DFT results

Mn at the Σ7 (321)[-111] symmetric tilt grain boundary in bcc Mo, 1.08 solute atoms per nm² by DFT (PBEsol) (remark: the same calculation in r2SCAN missed its lab check) → segregation energy from its most stable site in bulk Mo (negative if bound) (most stable site) -0.82 eV
W at the Σ17 (410)[001] symmetric tilt grain boundary in fcc Cu, substituting for Cu, 1.26 solute atoms per nm² by PBEsol + Landauer transport (remark: the same calculation in r2SCAN missed its lab check on pure metals' clean boundaries; may not be converged) → specific resistance added to the clean boundary's 0.283 fΩ m², specific resistance 0.411 fΩ m², mean electron reflection probability 31.9 %, Landauer conductance per area 0.7757 ×10¹⁵ S/m²
AlAs (space group F-43m) doped with 3.4×10²⁰ cm⁻³ O occupying 1.56% of the As sublattice, neutral dopants in a periodic supercell, lattice constants fixed at the undoped r2SCAN values, 3m site symmetry, without SOC by TASK on r²SCAN geometries (remark: not checked against measurements) → shift on doping of the lowest level into which the conduction band edge splits (minority spin) -0.211 eV, spectral weight of the lowest level into which the conduction band edge splits (minority spin) 15 %, shift on doping of the second-lowest level into which the conduction band edge splits (minority spin) 0.015 eV, spectral weight of the second-lowest level into which the conduction band edge splits (minority spin) 66 %, shift on doping of the third-lowest level into which the conduction band edge splits (minority spin) 0.220 eV, spectral weight of the third-lowest level into which the conduction band edge splits (minority spin) 18 %
gas-phase reaction of the precursor Rh(C2H4)(acac) with the co-reactant CH3OH, giving RhH(C2H4)(CH3O)(acac) by oxidative addition, acac: acetylacetonate by ωB97X-D3(BJ) → Hirshfeld charge on the Rh in the product 0.48 e
H⁺ release from aqueous [Zn(C2H7O7P2)(H2O)4]⁺ to form dissolved [Zn(C2H6O7P2)(H2O)4], ligand, in any protonation state: 1-hydroxyethane-1,1-diphosphonate by r²SCAN-D4/SMD//B3LYP-D4 with no outer waters and a literature proton hydration energy (remark: the same calculation in ωB97M-V/SMD missed its lab check; the method's mean absolute error on like measurements is 4.0 log units) → pKa at 25 °C -3.1
RuAl in Pm-3m, La migration by the vacancy mechanism, on Al's site, paired with a vacancy of Al by r2SCAN meta-GGA (remark: a structure wasn't relaxed in its final electronic state) → Bader charge of La (at the transition state) 0.76 e, magnetic moment of La (at the transition state) 0 μB, relaxation volume (at the transition state) 13.3 Å³, shortest La-Ru distance (at the transition state) 2.56 Å, shortest La-Al distance (at the transition state) 3.07 Å
organosilicate glass (SiCOH) with CH3/Si = 1 (Si22C22O33H66 model), one NO molecule, in the limiting constriction of one cell, whose centre lies 1.61 Å from the nearest atom of the undistorted network, shortest contact 2.47 Å for O···H by PBE0-D3(BJ) on r²SCAN+rVV10 geometries (remark: not checked against measurements; the glass is a bond-switching model; the search can miss sites where the gas takes an electron or reacts; what the saddle joins is unconfirmed; a lower path may be missing; the top is approximate, as no saddle converged) → barrier to permeation (highest point of the easiest path through the glass, relative to the free gas) 0.19 eV, barrier to diffusion (highest point of the easiest path through the glass, relative to the lowest site) 0.41 eV
the aqueous cleavage of the Si-N bond of Si(CH3)(NH2)2-NHSiH3 (a cluster model of SiCN) by OH⁻ with N(CH3)4⁺, 3 further explicit waters, etchant at 1 mol/L, its parts already together, associative path by ωB97M-V/C-PCM//B3LYP-D4 (remark: this method missed its lab check; ωB97M-V's Si-N barriers are far below those from measured etch rates) → Gibbs energy barrier at 25 °C (largest rise from the reactants or any minimum reached first) 79.5 kJ/mol, log10 of the Eyring rate per bond in s⁻¹ (25 °C, 1 mol/L of preassociated etchant) -1.1
4H-SiC in P63mc, S on C's site, 4H polytype, charge +1, spin 1/2, on the hexagonal site of C, about Cs symmetry, nucleus: Si with 4 C at 1.88 to 1.90 Å, 2.72 Å from the atom with the most spin by DD-PBE0 on HSE06 geometries → net spin on the atom (in its Voronoi cell) 0.056 electrons
ZrHfO4 in #2, interstitial Cr (Cr_i), atomically ordered alloy by HSE06 hybrid DFT (remark: a lower state may be missing; less sure for a partly filled d or f shell; the host's gap may be too narrow; this method missed its lab check) → transition level above valence band (+4/+3) 0.67 eV, transition level below conduction band (+4/+3) 4.78 eV, transition level above valence band (+3/+2) 2.15 eV, transition level below conduction band (+3/+2) 3.30 eV, transition level above valence band (+2/+1) 3.74 eV, transition level below conduction band (+2/+1) 1.71 eV
amorphous indium gallium zinc oxide with an atomic ratio of In:Ga:Zn = 4:1:1, In atom (neighbours O at 2.04, 2.07, 2.13 and 2.15 Å; nearest metal Zn at 3.14 Å; 2.51 Å from the defect) at an O vacancy with one H 4.2 Å away (charge 0; as H on metal; the missing O was bonded to 1 In and 2 Ga; the metals nearest to the vacant site are In at 1.9 Å, Zn at 2.0 Å, In at 2.4 Å, In at 2.5 Å and Ga at 3.4 Å) by LAK on r²SCAN geometries (remark: not checked against measurements; a learned potential made the glass; the structure isn't a minimum in HSE06; the isotropic part lacks core polarization; this form is never the stable one in HSE06) → isotropic ¹¹⁵In hyperfine coupling -70.4 MHz, principal ¹¹⁵In hyperfine value (smallest in size) -59.1 MHz, principal ¹¹⁵In hyperfine value (middle in size) -74.2 MHz, principal ¹¹⁵In hyperfine value (largest in size) -77.8 MHz
wurtzite AlN in #186, Si–N defect pair (Si_Al–N_i), charge -1, spin 1/2, about C1 symmetry, nucleus: N with 3 Al at 1.84 to 1.95 Å and 1 Si at 1.85 Å, 1.85 Å from the atom with the most spin by DD-PBE0 on HSE06 geometries (remark: this charge is never the stable one) → isotropic ¹⁴N hyperfine coupling a 32.9 MHz, axial ¹⁴N hyperfine coupling b (A∥ = a + 2b) 2.94 MHz, net spin on the atom (in its Voronoi cell) 0.071 electrons
Si-site N complexed with H in the vicinity of the Si(001)–Si4O5N2 interface, at a depth of 2.1 Å in the Si from interface 1 by TASK (remark: one site in one model; shallow levels aren't counted; the passivant doesn't stay bonded at the defect; includes a wider rearrangement of the stack) → stable charge across the gap of Si 0.00 e
bare rutile SnO2(110), ordered monolayer of the thiol C11H25NS (R-SH → RS* + H*, R = 11-aminoundecyl, H* on a surface anion), 4.66 molecules/nm², 2 per cell by r²SCAN+rVV10 on rev-vdW-DF2 geometries (remark: this kind of calculation missed its lab check; sensitive to the slab's thickness; such changes were mostly too negative; may be far off, as the layer closes the slab's gap) → change in work function on coating (the step in the vacuum level, with no band bending) -2.47 eV
cubic In2O3, N–Zn defect pair (N_O–Zn_In), charge +1, spin 1/2, on the In site with 6 O at a mean 2.19 Å, about C1 symmetry, nucleus: O with 1 Zn at 2.02 Å and 3 In at 2.13 to 2.24 Å, 3.16 Å from the atom with the most spin by DD-PBE0 on HSE06 geometries → isotropic ¹⁷O hyperfine coupling a -9.59 MHz, axial ¹⁷O hyperfine coupling b (A∥ = a + 2b) -3.66 MHz, quadrupole coupling eQVzz/h of ¹⁷O -2.11 MHz, net spin on the atom (in its Voronoi cell) 0.021 electrons
amorphous In-Ga oxide (In:Ga = 2:1), In atom (bonded to 6 O; to 5 O without the defect; 3.71 Å from the defect) at an O vacancy holding two H (charge 0; as two H on metals; the missing O was bonded to 2 In and 1 Ga; nearest metals Ga at 1.9 Å, In at 2.0 Å, In at 2.1 Å, In at 3.4 Å and In at 3.8 Å) by r2SCAN meta-GGA (remark: not checked against measurements; a learned potential made the glass; the structure isn't a minimum in HSE06; includes a lasting rearrangement of the glass; with the core hole its sign may differ) → initial-state In 1s binding-energy shift (relative to its element's mean in the defect-free film) -0.02 eV, initial-state In 1s binding-energy shift (relative to the same atom without the defect) -0.07 eV
monoclinic Ga2O3, F–vacancy defect pair (F_O–Va_Ga), Ga site with 4 O neighbours at a mean 1.84 Å and O site with 3 Ga neighbours at a mean 1.91 Å, magnetic moment 1 μ_B at q = -1 and 0 μ_B at q = -2, metastable configuration at q = -2 by HISS (remark: such barriers missed their lab check, and real ones can be far lower) → classical capture barrier from the configuration-coordinate curves (electron capture at charge -1) 0.21 eV, Marcus capture barrier (electron capture at charge -1) 0.20 eV
zinc-blende GaAs in F-43m, Se on As's site next to interstitial H, charge +1, spin 1/2, about C3v symmetry, nucleus: As with 4 Ga at 2.44 to 2.45 Å, 8.56 Å from the atom with the most spin, mean of 3 alike by PBEsol on HSE06 geometries (remark: this charge is never the stable one; the isotropic part lacks core polarization; in a test radical the isotropic part was over 25% off the all-electron value) → isotropic ⁷⁵As hyperfine coupling a 24.3 MHz, axial ⁷⁵As hyperfine coupling b (A∥ = a + 2b) 4.64 MHz
β-Ga2O3 (space group C2/m) doped with 1.6×10²¹ cm⁻³ Se (4.17% substitution on the Ga sublattice), dopants: neutral and periodic, site neighbors: 4 O, lattice: undoped r2SCAN, site symmetry: m, SOC: off by LAK on r²SCAN geometries (remark: not checked against measurements; another form is close in energy, and other methods may prefer it) → dopant scattering potential for electrons (rms matrix element times cell volume, between states 0.67 Å⁻¹ apart and 1.21 eV from the band edge) 64 eV Å³
amorphous Y2Si2O7, reaction Si-O + HF → Si-F + H-O of one molecule with one Si-O bond, at one 1.67 Å bond picked as typical, with the attacked Si bonded to 4 O, and the leaving O to 2 Si at an angle of 123° to the bond by PBE0-D3(BJ) on r²SCAN+rVV10 geometries (remark: not checked against measurements; a learned potential made the glass; the search is unsure in glasses with a metal) → energy of the molecule beside the bond before it reacts (relative to the free gas and the empty glass) -0.90 eV
oxidation of the Si-Si bond of a cluster-model native oxide of silicon, SiH(OSiH3)2-SiH3, by H2O2 with added NH3 in water, 3 additional explicit water molecules, 1 M preassociated etchant, stepwise oxidation by ωB97M-V/SMD//B3LYP-D4 (remark: this method missed its lab check; no saddle was found, so a constrained structure stands in for it) → electronic energy of the first transition state relative to the separated reactants (Si-O forms) -7.7 kJ/mol
α-cristobalite SiO2(101) with 4.9 single silanols per nm², band of the O-H stretch of hydrogen-bonded OH bonded to Si (2 modes per cell) at the reacting site before the step Hf-O-H* + InMe3 → Hf-O-InMe2* + CH4 (earlier: HfCl4 binds at O-H and loses Cl as HCl, then H2O replaces the grafted group's Cl with OH, releasing HCl (three times)), 1.6 nm² cell by rev-vdW-DF2 (remark: such values missed their lab check in r2SCAN+rVV10) → harmonic wavenumber (intensity-weighted mean) 3206 cm-1
hexagonal La2O3, Ge on the La site (Ge_La), charge 0, spin 1/2, about C3v symmetry, nucleus: La with 7 O at 2.35 to 2.67 Å, 3.48 Å from the atom with the most spin, mean of 3 alike by HSE06 hybrid DFT (remark: this charge is never the stable one; the isotropic part lacks core polarization) → principal ¹³⁹La hyperfine value (smallest in size) 14.7 MHz, principal ¹³⁹La hyperfine value (middle in size) 15.2 MHz, principal ¹³⁹La hyperfine value (largest in size) 17.0 MHz
orthorhombic AlCu3 in #59, free-standing [001] NW (diameter 0.64 nm), stoichiometry Al3Cu9, 12 atoms per cell along the wire, b longer than a by RPBE on rescaled r²SCAN geometries (remark: not checked against measurements; partly reconstructed from the ideal cut) → excess energy over the bulk crystal (0 K) 0.733 eV/atom, excess energy per nominal surface area (0 K) 1.49 J/m²
theta-Al2O3, Mg–Si defect pair (Mg_Al–Si_Al), charge -1, spin 1/2, on the Al site with 4 O at a mean 1.77 Å and the Al site with 6 O at a mean 1.93 Å, about C1 symmetry, nucleus: O with 1 Si at 1.71 Å and 2 Al at 1.87 to 1.90 Å, 1.71 Å from the atom with the most spin by HSE06 hybrid DFT (remark: this charge is never the stable one) → net p spin on the atom (in its PAW sphere) 0.042 electrons
CoAl in Pm-3m, in biaxial tension in (111), equal strains in the plane, free along its normal by r2SCAN meta-GGA (remark: run without spin, though a magnetic state lies lower at the highest stress) → shortest Al-Al distance (among the unstrained crystal's neighbours, at the highest stress) 3.17 Å, longest Al-Al distance (among the unstrained crystal's neighbours, at the highest stress) 3.17 Å
O vacancy near the o-HfO2(100)/a-SiO2 interface, site 1.8 Å deep in the orthorhombic HfO2 layer from interface 2, bound to 3 Hf atoms by HSE06 hybrid DFT (remark: one site in one model; a metastable level; not converged with the cell's size; this method missed its lab check) → transition level above valence band of orthorhombic HfO2 (0/-1) 5.20 eV, transition level below conduction band of orthorhombic HfO2 (0/-1) 0.83 eV, transition level above valence band of amorphous SiO2 (0/-1) 5.62 eV, transition level below conduction band of amorphous SiO2 (0/-1) 1.85 eV, transition level above valence band of orthorhombic HfO2 (-1/-2) 5.05 eV, transition level below conduction band of orthorhombic HfO2 (-1/-2) 0.98 eV
amorphous In-Zn mixed oxide with a molar In-to-Zn ratio of 1:2, Zn atom (neighbours O at 1.92, 1.98 and 2.00 Å; H at 1.60 Å; nearest metal Zn at 2.69 Å; 1.6 Å from the defect) at an O vacancy holding one H (charge -1; as H on metal; the missing O was bonded to 1 In and 3 Zn; nearest metals Zn at 1.9 Å, Zn at 2.1 Å, In at 2.3 Å, Zn at 2.4 Å and Zn at 2.8 Å) by r2SCAN meta-GGA (remark: not checked against measurements; a learned potential made the glass; it may ionize in a larger cell; metals trap two of the electrons, and in HSE06 such forms are almost never as stable as charge +1; without the cell's charged background, about 0.2 eV higher per unit of positive charge; with the core hole its sign may differ) → initial-state Zn 1s binding-energy shift (relative to its element's mean in the defect-free film) 0.57 eV, initial-state Zn 1s binding-energy shift (relative to the same atom without the defect) 0.24 eV
step from cyclo[CH2CHCHCH2CHCHCHCH]* and O* (initial state) to cyclo[CH2CHCHCHCHCHCHCH]* and OH* (final state) on the Rh(100) facet by RPBE//rev-vdW-DF2 (remark: not checked against measurements) → reaction energy (each species adsorbed separately) -0.61 eV
amorphous indium gallium zinc oxide with an atomic ratio of In:Ga:Zn = 1:3:6, O atom (neighbours Zn at 1.89 Å (which has 4 O), Zn at 1.89 Å (4 O), In at 2.02 Å (5 O)), non-defective cell, melt-quench realization 7 by r2SCAN meta-GGA (remark: not checked against measurements; a learned potential made the glass) → initial-state O 1s binding-energy shift (relative to its element's mean in the defect-free film) -0.66 eV
reaction Ti(CH3)2Cp2(g) + 3/2 SiH3Cl(g) → TiSi(s) + 16/7 CpH(g) + 1/2 SiHCl3(g) + 2 H2(g) + 4/7 CH4(g) by RPBE//rev-vdW-DF2 (remark: this method missed its lab check, putting depositions too far uphill) → electronic reaction energy 0.00 eV, reaction free energy with each gas at 1 bar (200 °C) -1.88 eV, reaction free energy with each gas at 1 bar (300 °C) -2.23 eV, reaction free energy with each gas at 1 bar (400 °C) -2.58 eV
reconstructed SrO-terminated tetragonal SrTiO3(001) after hydroxylation, with bridging OH on two Sr and lattice OH, in which 6.6 OH per nm² have been replaced by F, removal of one surface atom as SrF2(g), lateral cell area of 1.21 nm² by HSE06//r²SCAN+rVV10 (remark: not checked against measurements; an upper bound) → removal energy (at the easiest site found, with any ligands taken from the surface) 3.59 eV